When CuAc2O4 in I4/mmm is calculated with r²SCAN, the net magnetic moment μ is 0.00 Bohr magnetons per atom.

When Bi3Te3BrCl2 in P63cm is calculated with r²SCAN+rVV10, the net magnetic moment μ is 0.00 Bohr magnetons per atom.

We ran r²SCAN+rVV10 on B3PS6 in R3 and found that its net magnetic moment μ is 0.00 Bohr magnetons per atom.

We ran r²SCAN+rVV10 on Ag2SrGeS4 in I-42m and found that its net magnetic moment μ is 0.00 Bohr magnetons per atom.

We ran r²SCANh on NaLa3ZnO6 in R-3c and found that its net magnetic moment μ is 0.00 Bohr magnetons per atom.

When MnRhAl2 in I4/mmm is calculated with r²SCAN, the net magnetic moment μ is 0.00 Bohr magnetons per atom.

When ZnGaSbTe in Pmm2 is calculated with r²SCAN+rVV10, the net magnetic moment μ is 0.00 Bohr magnetons per atom.

When EuBi2O4 in C2/m is calculated with r²SCAN+rVV10 (remark: the magnetic order is undecided), the net magnetic moment μ is 0.97 Bohr magnetons per atom.

When Lu5YCr2O12 in P1 is calculated with r²SCAN+U (remark: the magnetic order is undecided), the net magnetic moment μ is 0.30 Bohr magnetons per atom.

We ran r²SCAN+rVV10 on Nb3N3Br2F in Pmmn and found that its net magnetic moment μ is 0.00 Bohr magnetons per atom.

When SiHF3 in C2/m is calculated with r²SCAN+D4, the net magnetic moment μ is 0.00 Bohr magnetons per atom.

When Mn3RhO6 in P1 is calculated with r²SCAN+U, the net magnetic moment μ is 1.20 Bohr magnetons per atom.

We ran r²SCAN on NaCu3TiS4 in P-43m and found that its net magnetic moment μ is 0.00 Bohr magnetons per atom.

When Pa2U in P63/mmc is calculated with PBE, the net magnetic moment μ is 0.00 Bohr magnetons per atom.

When KI2 in Cmme is calculated with r²SCAN, the net magnetic moment μ is 0.00 Bohr magnetons per atom.

When antifluorite Li2S in Fm-3m is calculated with PBEsol, the net magnetic moment μ is 0.00 Bohr magnetons per atom.

When MgZnBe2Se4 in I-4 is calculated with r²SCANh, the net magnetic moment μ is 0.00 Bohr magnetons per atom.

When ScMgH5 in P4/mmm is calculated with r²SCAN, the net magnetic moment μ is 0.00 Bohr magnetons per atom.

When KCdP in P4/nmm is calculated with HSEsol, the net magnetic moment μ is 0.00 Bohr magnetons per atom.

When CsAlGe3O8 in P-3m1 is calculated with r²SCAN+rVV10, the net magnetic moment μ is 0.00 Bohr magnetons per atom.

When AgBe2AlO4 in P-3m1 is calculated with r²SCAN, the net magnetic moment μ is 0.00 Bohr magnetons per atom.

When Fe2Ge in Cmcm is calculated with r²SCAN (remark: the magnetic order is undecided), the net magnetic moment μ is 0.00 Bohr magnetons per atom.

We ran HSE06 on TlTaO4 in Pnc2 and found that its net magnetic moment μ is 0.00 Bohr magnetons per atom.

We ran HSE06 on Rb2AgFeCl6 in Fm-3m and found that its net magnetic moment μ is 0.00 Bohr magnetons per atom.